Calculated properties

Formula, System, Method, Remark, Result
H interstitial near the amorphous SiO2/monolayer MoS2 interface, "monolayer MoS2, 0.4 Å from interface 2, O CN = 1 at q = +1, S CN = 1 at q = -1", HSE06+D3(BJ), one site in one model; a metastable level; this method missed its lab check, transition level above valence band of monolayer MoS2 (+1/0) 2.07 eV; transition level below conduction band of monolayer MoS2 (+1/0) 0.05 eV; transition level above valence band of amorphous SiO2 (+1/0) 4.84 eV; transition level below conduction band of amorphous SiO2 (+1/0) 2.63 eV; transition level above valence band of monolayer MoS2 (0/-1) 1.89 eV; transition level below conduction band of monolayer MoS2 (0/-1) 0.23 eV
O vacancy with 2 La in place of 2 Hf beside it near the interface of amorphous HfO2 on monolayer MoS2, distance from interface 1 into the amorphous HfO2: 1.1 Å, r2SCAN+rVV10, one site in one model; the defect moves or rebonds away from this site; a nearby site is lower; a lower state of another sort isn't counted; includes a wider rearrangement of the stack; the same calculation in HSE06 missed its lab check, transition level above valence band of monolayer MoS2 (+1/0) 0.26 eV